Calculations on VCu7 (Fm-3m) with HSE06 yield a magnetic moment of 0.37 μB/atom. With optB88-vdW+U+SOC, we obtain for Cs2SrMnI2Br4 (I4/mmm) a magnetic moment of 0.50 μB/atom.